r2SCAN ΔSCF run on 2H-WSe₂ in P6₃/mmc, Vac_Se–Re_W center, 2H polytype, at the measured lattice, charge -1, atom: Re with 5 Se at 2.47 to 2.50 Å, part of the defect (remark: such values missed their lab check, which had only other elements; the frozen core may make Re's shifts too large) finished: Re 4f XPS chemical shift vs. Re on the W site (q = +1) = -1.67 eV, initial-state component of the Re 4f XPS chemical shift, referenced to rhenium substituting for tungsten in the +1 charge state = -1.66 eV, final-state contribution to the Re 4f core-level shift relative to Re on the W site in charge state +1 = -0.01 eV